Computed values

ωB97M-V//PBE0-D3(BJ) gives the gas-phase reaction Ba(NEt2)2 → BaH(NEt2) + EtN=CHMe (remark: not checked against measurements; the saddle lies below the separated products) a ΔH‡ (298 K), one step of 81.8 kJ mol⁻¹, a GTS − G_reactants at 298 K and 1 bar, single step of 84 kJ mol⁻¹, a GTS − G_reactants at 500 K and 1 bar, single step of 85 kJ mol⁻¹ and a GTS − G_reactants at 700 K and 1 bar, single step of 86 kJ mol⁻¹. PBE0-D3(BJ)/SMD//B3LYP-D4 with 12 explicit outer waters gives the ligand-exchange equilibrium [Si(C3H2O4)(OH)3]⁻ + C3H4O4 ⇌ [Si(C3H2O4)2(OH)(H2O)]⁻ + H2O in water (ligand, in any protonation state: malonate) (remark: not checked against measurements, and ωB97M-V/SMD's mean absolute error on binding constants is 1.8 log units) a logarithm of the equilibrium constant (log_10 K) at 25 °C of 1.7. PBEsol gives orthorhombic PtBaAs2 (Cmcm) (r2SCAN structure, axes c < a < b) a ballistic-limit conductance per cross-sectional area, current crossing the (001) plane of 0.408 ×10¹⁵ S/m², a ballistic-limit conductance per cross-sectional area, current crossing the (100) plane of 0.367 ×10¹⁵ S/m², a ballistic-limit conductance per cross-sectional area, current crossing the (010) plane of 0.193 ×10¹⁵ S/m², a ballistic-limit conductance per cross-sectional area, current crossing the (110) plane of 0.360 ×10¹⁵ S/m², a ballistic-limit conductance per cross-sectional area, current crossing the (101) plane of 0.417 ×10¹⁵ S/m² and a ballistic-limit conductance per cross-sectional area, current crossing the (011) plane of 0.401 ×10¹⁵ S/m². optB88-vdW//rev-vdW-DF2 gives the reaction Co(iPr-amd)* + H* → Co* + HiPr-amd* on Si-terminated CoSi2(111) (HiPr-amd: N,N'-diisopropylacetamidine, iPr-amd: N,N'-diisopropylacetamidinate) (remark: the same calculation in rev-vdW-DF2 missed its lab check; the saddle is only one stage's, and another may be higher; DFT didn't follow the whole path) an Ea relative to separately adsorbed reactants of 1.03 eV. HSE06 + transition-state theory with a kT/h prefactor predicts that missing O atom near the interface of amorphous Al2O3 with amorphous InGaZn4O7 (6.4 Å into the amorphous InGaZn4O7 from interface 1, total charge +2, reaction: H in the O vacancy + H on a nearby anion → the vacancy + H2) (remark: one path at one site in one model; not checked against measurements) has a base-10 logarithm of the zero-point-corrected forward rate in s⁻¹ at 125 °C of -1.3 and a base-10 logarithm of the zero-point-corrected forward rate in s⁻¹ at 400 °C of 4.7. r2SCAN predicts that a free-standing [100] nanowire (d = 1.7 nm) of cubic tungsten (W) (Im-3m) (45 atoms per repeat) (remark: not checked against measurements) has an excess energy with respect to bulk at 0 K of 0.918 eV/atom and an excess energy per unit nominal surface area at 0 K of 3.91 J/m^2. r2SCAN + Landauer transport predicts that 3.4 O atoms per nm² between two CsCl-type NiAl(110) crystals (listed from the bottom up, close-packed rows parallel) (remark: this method missed its lab check on sharp joins of pure metals; an idealized interface) has an AR of 0.906 fΩ m², a mean electron reflectivity of 48.2 % and a Landauer–Büttiker conductance per unit area of 0.5318 ×10¹⁵ S/m². binary-encounter-Bethe (BEB) theory on Hartree-Fock orbitals with an ωB97M-V threshold gives gaseous RuO2(OH)2 (name: dihydroxodioxoruthenium) (remark: not checked against measurements; its ionization threshold is unsure; Hartree-Fock's electronic state may differ from DFT's) a kiz (Maxwellian, Te = 2 eV) of 7.2e-17 m³/s, a kiz (Maxwellian, Te = 3 eV) of 8e-16 m³/s, a kiz (Maxwellian, Te = 5 eV) of 7e-15 m³/s and a kiz (Maxwellian, Te = 10 eV) of 4.7e-14 m³/s. r2SCAN with spin–orbit coupling predicts that tetragonal InAu2Lu2 (P4/mbm) (r2SCAN structure) has a ρλ along the a axis at constant λ of 31.2 ×10⁻¹⁶ Ω m², a (ρ₀λ)_c, constant mean free path of 9.00 ×10⁻¹⁶ Ω m² and a product of bulk resistivity and electron mean free path ρ0λ (constant λ, conductivity averaged over directions) of 17.1 ×10⁻¹⁶ Ω m². scalar-relativistic PBE0 gives an isolated V⁰–Hf⁰ atom pair (lowest electronic state found, relative to the separate atoms) (remark: not checked against measurements; lacks spin-orbit coupling, which matters here) a potential energy of interaction with the atoms 1 Å apart of 123.9 eV, a potential energy of interaction with the atoms 1.1 Å apart of 75.07 eV, a potential energy of interaction with the atoms 1.2 Å apart of 45.03 eV, a potential energy of interaction with the atoms 1.3 Å apart of 26.42 eV, a potential energy of interaction with the atoms 1.4 Å apart of 14.98 eV and a potential energy of interaction with the atoms 1.5 Å apart of 7.855 eV. r2SCAN on r2SCAN+rVV10 geometries gives hexagonal 2H-WS2 (P63/mmc) with S sites 2.08% occupied by P (7.7×10²⁰ dopants/cm³) (bulk layered crystal, periodic array of neutral dopants, at the undoped r2SCAN+rVV10 lattice, no spin-orbit coupling) (remark: the same calculation in HSE06 missed its lab check) a calculated change in the gap between the host-like VBM and CBM on doping of -0.073 eV. ωB97X-D3(BJ) predicts that the gas-phase reaction Hf(CH3O)3Cp + Si(OH)(CH3)(OSiH3)2 → Hf(OSi(CH3)(OSiH3)2)(CH3O)2Cp + CH3OH (second reactant: a molecular model of a silanol beside a methyl; surface modeled: a low-k organosilicate) has a reaction entropy change ΔS at 298 K and a pressure of 1 bar of -61.7 J/(mol K) and a ΔZPE of reaction of 4.3 kJ mol⁻¹. r2SCAN predicts that Sn on Al's site in RuAl (Pm-3m) (remark: not checked against measurements) has a Sn impurity formation energy, referenced to bulk Sn and bulk Al of 1.23 eV. LAK on r2SCAN geometries predicts that an O vacancy holding one H (charge 0; as H on metal; the missing O was bonded to 2 Ga and 1 Zn; nearest metals Ga at 1.8 Å, Ga at 2.0 Å, Zn at 2.4 Å, Ga at 3.1 Å and Ga at 3.1 Å) in amorphous Ga-Zn oxide (Ga:Zn = 5:1) (remark: not checked against measurements; a learned potential made the glass; this form is never the stable one in HSE06) has a square root of the second central moment of the full EPR spectrum due to In, Ga and H hyperfine interactions of 43.5 mT, an rms EPR linewidth ΔB_rms (whole pattern, In, Ga and H hyperfine structure, top-contributing nucleus left out) of 20.3 mT and a participation ratio (PR) of the spin density as a fraction of a roughly 170-atom cell of 0.046. r2SCAN on HSE06 geometries predicts that a vacancy of N in wurtzite GaN (P63mc) (charge +2, spin 1/2, about C3v symmetry) (remark: this charge is never the stable one) has a spin population summed over all Ga atoms of 0.63 electrons and a spin population summed over all N atoms of 0.37 electrons. LAK on r2SCAN geometries gives an O atom (neighbours Ga at 1.87 Å (which has 4 O), Ga at 1.90 Å (3 O), In at 2.17 Å (6 O); 3.35 Å from the defect) at an O vacancy holding one H (charge 0; as H on metal; the missing O was bonded to 2 Ga and 1 Zn; nearest metals Ga at 1.7 Å, Ga at 2.0 Å, Zn at 2.2 Å, Ga at 3.3 Å and Ga at 3.3 Å) in amorphous oxide with a metal composition of In:Ga:Zn = 1:4:1 (remark: not checked against measurements; a learned potential made the glass; it may ionize in a larger cell; this form is never the stable one in HSE06) a ¹⁷O a_iso of -100 MHz, a ¹⁷O hyperfine coupling Axx (smallest-magnitude principal value) of -87.0 MHz, an intermediate-magnitude ¹⁷O A-tensor principal component of -87.0 MHz and a largest-magnitude principal value of the ¹⁷O hyperfine tensor of -125 MHz. r2SCAN+rVV10 gives aniline adsorbed on Si(100)-(2×1), with one Cl on each dimer atom (coverage 0.85 per nm², intact) an adsorption-induced deformation energy of the surface of 0.00 eV, a distortion energy of the adsorbate, E_dist,ads of 0.00 eV, an interaction energy between the distorted adsorbate and distorted surface of -0.39 eV and a ΔEc,nl on adsorption (nonlocal dispersion term) of -0.24 eV. RPBE//PBE0-D3(BJ) gives the gas-phase reaction SiFI3 → SiFI + I2 (remark: not checked against measurements) a ΔrH(298 K) of 232.7 kJ mol⁻¹. r2SCAN on r2SCAN+rVV10 geometries gives a Cl atom (in Cl3Ta; bonded to Ta, and to 2 Mo of the surface) of reacted TaCl5 (split into Cl3Ta (on Mo) and 2 × Cl (on Mo)) on clean Mo(110) (coverage 0.89 per nm²) (remark: other products may be lower) a net Bader charge of the chlorine atom in the ground state of -0.64 e, a Bader charge of Cl with the core hole (hole charge included) of -0.11 e and a Bader electron gain ΔN of the adsorbate in response to core ionization (overestimates the transferred charge) of 0.67. r2SCAN+rVV10//rev-vdW-DF2 predicts that atomic Cl adsorbed on Si-terminated NiSi2(111) precovered with 3.3 (EtCp) per nm² (1.54 nm² cell) (remark: the same calculation in rev-vdW-DF2 missed its lab check on clean surfaces; the layer rearranges into a lower form than its reference; the search may have missed a lower arrangement of the layer) has a surface binding energy of the adsorbate, Eb (negative if bound) of -3.33 eV. r2SCAN+rVV10 on rev-vdW-DF2 geometries predicts that an ordered monolayer of the thiol C12H23F3S (R-SH → RS* + ½ H2, R = 12,12,12-trifluorododecyl) on clean Co(0001) (3.17 molecules per nm², 1 per cell) (remark: not checked against measurements; uncertain by about 0.2 μB) has a m_spin(coated FM slab) − m_spin(uncoated FM slab) of 0.2 μB per molecule. B2GP-PLYP-D3(BJ)//ωB97X-D3(BJ) predicts that the gas-phase dissociative electron attachment e⁻ + P(OMe) → P⁻ + OCH3 (remark: not checked against measurements) has a thermochemical reaction threshold ΔE(0 K) of 2.61 eV. r2SCAN gives an O atom (bonded to 1 In and 2 Ga; 3.07 Å from the defect) at an O vacancy (charge +2; the missing O was bonded to 2 In and 1 Ga; nearest metals In at 2.4 Å, Ga at 2.5 Å, In at 2.6 Å, Ga at 3.2 Å and In at 3.4 Å) in InGaZnO4 (amorphous, low density, 5.24 g/cm³) (remark: such values missed their lab check; a learned potential made the glass) a NQCC C_Q for ¹⁷O of 4.93 MHz and a quadrupolar asymmetry parameter ηQ of 0.32. r2SCAN+rVV10 gives NO adsorbed on amorphous SiO2 with 4.1 Si-CH3 per nm² (coverage 0.69 per nm², intact) (remark: one small patch, and a learned potential made the glass; at best metastable, as a reacted form is lower in r2SCAN+rVV10) a sum of the net atomic Bader charges over the adsorbate of -0.02 e, an adsorption-induced vacuum level shift of 0.02 eV and an unsigned net spin moment of the adsorbate by Hirshfeld population analysis of 0.98 μB.